Calculated properties

When Mg₃Ni₂PtIn₃ in P-62m, hexagonal is calculated with r2SCAN, the ⟨q_Bader⟩(Mg) is 1.57 e, the ⟨q_Bader⟩(Ni) is -0.86 e, the ⟨q_Bader⟩(Pt) is -2.33 e and the ⟨q_Bader⟩(In) is -0.22 e.
When Sc3PbB in Pm-3m is calculated with r2SCAN, the ⟨q_Bader⟩(Sc) is 1.51 e, the ⟨q_Bader⟩(Pb) is -2.03 e and the ⟨q_Bader⟩(B) is -2.51 e.
We ran r2SCAN on Zn₂PaNpO₈ in C2/m, monoclinic and found that its ⟨q_Bader⟩(Zn) is 1.41 e, its ⟨q_Bader⟩(Pa) is 2.98 e, its ⟨q_Bader⟩(Np) is 2.96 e and its ⟨q_Bader⟩(O) is -1.10 e.
We ran r2SCAN+rVV10 on Rb3Ag2PdBr9 in P-3m1 and found that its ⟨q_Bader⟩(Rb) is 0.87 e, its ⟨q_Bader⟩(Ag) is 0.62 e, its ⟨q_Bader⟩(Pd) is 0.62 e and its ⟨q_Bader⟩(Br) is -0.50 e.
We ran r2SCAN on Ba3SrIn in C2/m and found that its ⟨q_Bader⟩(Ba) is 0.73 e, its ⟨q_Bader⟩(Sr) is -0.30 e and its ⟨q_Bader⟩(In) is -1.88 e.
When K2ThTeO6 in Fm-3m is calculated with r2SCAN, the ⟨q_Bader⟩(K) is 0.85 e, the ⟨q_Bader⟩(Th) is 2.78 e, the ⟨q_Bader⟩(Te) is 3.46 e and the ⟨q_Bader⟩(O) is -1.32 e.
We ran r2SCAN on BaCa2Zn2Ge2 in R-3m and found that its ⟨q_Bader⟩(Ba) is 1.22 e, its ⟨q_Bader⟩(Ca) is 1.24 e, its ⟨q_Bader⟩(Zn) is -0.42 e and its ⟨q_Bader⟩(Ge) is -1.43 e.
We ran r2SCAN on Sc2MgPt4In in P4/mmm and found that its ⟨q_Bader⟩(Sc) is 1.70 e, its ⟨q_Bader⟩(Mg) is 1.62 e, its ⟨q_Bader⟩(Pt) is -1.43 e and its ⟨q_Bader⟩(In) is 0.72 e.
We ran r2SCAN+U on Fe₂(HPO₃)F₂ in Pnma, orthorhombic and found that its ⟨q_Bader⟩(Fe) is 1.58 e, its ⟨q_Bader⟩(H) is -0.56 e, its ⟨q_Bader⟩(P) is 3.66 e, its ⟨q_Bader⟩(O) is -1.54 e and its ⟨q_Bader⟩(F) is -0.82 e.
We ran r2SCAN+rVV10 on C₃H₁₁Br₃InNSi in P2₁/c, monoclinic and found that its ⟨q_Bader⟩(N) is -1.53 e, its ⟨q_Bader⟩(H) is 0.11 e, its ⟨q_Bader⟩(In) is 1.51 e, its ⟨q_Bader⟩(Si) is 2.98 e, its ⟨q_Bader⟩(C) is -0.84 e and its ⟨q_Bader⟩(Br) is -0.55 e.
We ran r2SCAN on LaMg₂Ag₂In₂ in R-3m, rhombohedral and found that its ⟨q_Bader⟩(La) is 1.44 e, its ⟨q_Bader⟩(Mg) is 1.47 e, its ⟨q_Bader⟩(Ag) is -1.17 e and its ⟨q_Bader⟩(In) is -1.02 e.
When TaMn₂Al₅ in I4/mmm, tetragonal is calculated with r2SCAN, the ⟨q_Bader⟩(Ta) is -1.12 e, the ⟨q_Bader⟩(Mn) is -0.76 e and the ⟨q_Bader⟩(Al) is 0.53 e.
When Gd2Ni2Al in Immm is calculated with r2SCAN, the ⟨q_Bader⟩(Gd) is 1.28 e, the ⟨q_Bader⟩(Ni) is -1.47 e and the ⟨q_Bader⟩(Al) is 0.39 e.
When CrNb₂Se₆ in P-1, triclinic is calculated with r2SCAN+rVV10, the ⟨q_Bader⟩(Cr) is 1.20 e, the ⟨q_Bader⟩(Nb) is 1.67 e and the ⟨q_Bader⟩(Se) is -0.76 e.
We ran r2SCAN+rVV10 on Tl₄Y₃InS₈ in R-3m, rhombohedral and found that its ⟨q_Bader⟩(Tl) is 0.61 e, its ⟨q_Bader⟩(Y) is 2.02 e, its ⟨q_Bader⟩(In) is 1.44 e and its ⟨q_Bader⟩(S) is -1.24 e.
When In₅Sn in R32, rhombohedral is calculated with r2SCAN, the ⟨q_Bader⟩(In) is 0.03 e and the ⟨q_Bader⟩(Sn) is -0.17 e.
We ran r2SCAN on Zr₆MnFe in Amm2, orthorhombic and found that its ⟨q_Bader⟩(Zr) is 0.56 e, its ⟨q_Bader⟩(Mn) is -1.49 e and its ⟨q_Bader⟩(Fe) is -1.89 e.
When InGa3 in Cmcm is calculated with r2SCAN, the ⟨q_Bader⟩(In) is 0.30 e and the ⟨q_Bader⟩(Ga) is -0.10 e.
We ran r2SCAN on AgBiMoO₅ in C2/c, monoclinic and found that its ⟨q_Bader⟩(Ag) is 0.64 e, its ⟨q_Bader⟩(Bi) is 2.08 e, its ⟨q_Bader⟩(Mo) is 2.70 e and its ⟨q_Bader⟩(O) is -1.08 e.
We ran r2SCAN+rVV10 on Tl₅AmS₄ in C2/m, monoclinic and found that its ⟨q_Bader⟩(Tl) is 0.51 e, its ⟨q_Bader⟩(Am) is 1.75 e and its ⟨q_Bader⟩(S) is -1.07 e.
When Mn3Am2Sb4S12 in C2/m is calculated with r2SCAN, the ⟨q_Bader⟩(Mn) is 1.30 e, the ⟨q_Bader⟩(Am) is 1.67 e, the ⟨q_Bader⟩(Sb) is 1.29 e and the ⟨q_Bader⟩(S) is -1.03 e.
We ran r2SCAN on La2HgO2S2 in P42/nmc and found that its ⟨q_Bader⟩(La) is 2.07 e, its ⟨q_Bader⟩(Hg) is 0.49 e, its ⟨q_Bader⟩(O) is -1.33 e and its ⟨q_Bader⟩(S) is -0.98 e.
We ran r2SCAN on CsAs₃O₈ in C2/c, monoclinic and found that its ⟨q_Bader⟩(Cs) is 0.93 e, its ⟨q_Bader⟩(As) is 2.87 e and its ⟨q_Bader⟩(O) is -1.19 e.
We ran r2SCAN on La₃IrGa₃Ge₂ in P-62m, hexagonal and found that its ⟨q_Bader⟩(La) is 1.41 e, its ⟨q_Bader⟩(Ir) is -1.52 e, its ⟨q_Bader⟩(Ga) is -0.01 e and its ⟨q_Bader⟩(Ge) is -1.34 e.